Calculated properties

compound  space group  case  theory  remark  magnetization M [μ_B/atom]
ordered Zr0.5Ti0.5N  No. 187  -  WC  -  0.1
manganese monotelluride  No. 194  +3% biaxial strain parallel to (11-20)  WC  -  0.0
CeCu2Ge2  No. 139  +0.75% biaxial strain parallel to (001)  PBE  -  0.1
KNa2CrO3  P42/mnm  -  PBE+U  -  0.0
LiFeSbO4  No. 62  -  LDA  not the ground state  0.6
GdCuZn  No. 44  -  LDA  -  2.4
PdCo3  No. 221  in the PdCu3 lattice  PBEsol  -  1.4
FeCo2CSn  P4/mmm  +1.5% biaxial strain in the (001) plane, other dimensions held  WC  -  0.4
Lu4CoGe12  No. 229  -  PBE  -  0.1
NiAs-type chromium monoantimonide  -  -  revTPSS  -  1.4
KFeTe2  No. 15  -  PBE+U  -  0.0
Ni2CsSe2  I4/mmm  -  PBE  -  0.3